{"formula": "CsTlClI", "sg": "P4mm", "case": "(110) surface, 14.1 Å film", "xc": "DFT (LDA)", "remark": "doubtful: it includes the strain energy of another functional's geometry", "surface energy σ [J m-2]": 0.13}
{"formula": "AlAuLaMg", "sg": "No. 216", "case": "neutral lanthanum on the aluminum site (La_{Al}), 32 atoms/cell", "xc": "optB88-vdW", "D(E) averaged from about 0.4 eV below to about 0.4 eV above EF [states/eV per atom]": 0.528}
{"formula": "O6Pb2ScTa", "sg": "No. 25", "case": "substitutional tin on the lead site (Sn_{Pb}), 1 in every 8 substituted", "xc": "PW91", "remark": "doubtful: it includes the strain energy of another functional's geometry", "substitutional energy [eV]": 0.22}
{"formula": "SSeTa2Te2", "sg": "No. 156", "xc": "DFT (r2SCAN)", "remark": "doubtful: it includes the strain energy of another functional's geometry", "enthalpy of formation [eV/atom]": -0.68}
{"formula": "CGe2N4O2Si", "sg": "No. 1", "xc": "SevenNet-l3i5 (machine-learned potential)", "enthalpy of formation [eV/atom]": -0.61}
{"formula": "(100) K2NiF4-type CdCl4Cs2 surface", "case": "13.4-Å-thick slab", "xc": "DFT-PBE", "ionization potential [eV]": 5.99}
{"formula": "(111) cubic Ag2O surface", "case": "8.1-Å-thick slab", "xc": "DFT (r2SCAN)", "remark": "doubtful: it includes the strain energy of another functional's geometry", "surface energy σ [J m-2]": 0.64}
{"formula": "ZrSn2S6", "sg": "C2/m", "xc": "PBE+D3(BJ)", "mean atomic volume [A^3/atom]": 22.5}
{"formula": "Li9Sb2As", "sg": "Cmcm", "xc": "DFT-PBEsol", "enthalpy of formation [eV/atom]": -0.65}
{"formula": "GeO4Zr", "sg": "No. 65", "xc": "rigid-ion Morse (force field)", "shear modulus (VRH average) [GPa]": 135.2, "Young's modulus (Voigt–Reuss–Hill average) [GPa]": 348.5}
{"formula": "hexagonal GeSb4Te7", "sg": "P-3m1", "case": "neutral Ge-on-Sb antisite (site 1 of 2), 36-atom cell, from the pure elements", "xc": "rVV10", "defect formation enthalpy ΔHf [eV]": 0.31}
{"formula": "GeN4SiZn2", "sg": "No. 7", "xc": "GLLB-SC", "average electron effective mass [m0]": 0.28}
{"formula": "InAlP2", "sg": "Pmn21", "case": "(100) surface, 6.0 Å film", "xc": "HSE06@PBE", "conduction band minimum below the vacuum level [eV]": 4.10}
{"formula": "As2S3", "sg": "No. 2", "case": "2D slab, 1 monolayer", "xc": "PBE+D3(BJ)", "⟨dNN⟩ [Å]": 2.289, "thickness t measured between outermost atomic centres [Å]": 2.572, "cell parameter a [Å]": 5.883, "b [Å]": 8.567}
{"formula": "(010) Fe3Mn surface", "sg": "No. 65", "case": "4.0-Å-thick slab", "xc": "DFT-PBE", "remark": "doubtful", "surface energy σ [J m-2]": 2.40}
{"formula": "AuGaZn", "case": "slab model of the (10-10) surface, thickness ≈ 12 Å, indices referred to the ordered cell, Hg substituted for the outermost Au", "xc": "DFT (r2SCAN)", "D(E) averaged from about 0.2 eV below to about 0.2 eV above EF [states/eV per atom]": 0.338}